Calculated properties

Within r2SCAN+rVV10, the band of the rock of CH2 bonded to two C (the 4th highest in wavenumber of 5 such; one mode per cell) at the reacting site after the step O-H* + Ir(EtCp)(cod) → O-Ir(cod)* + EtCpH (cod = 1,5-cyclooctadiene) on α-cristobalite SiO2(101) slab bearing 4.9 single silanols (≡Si-OH) per square nanometer of surface (1.6 nm² supercell) (remark: such values missed their lab check in r2SCAN+rVV10; the product may have lower forms) is found to have a band position (harmonic approximation) of 699 1/cm and an ω_harm (D in place of H) of 558 1/cm.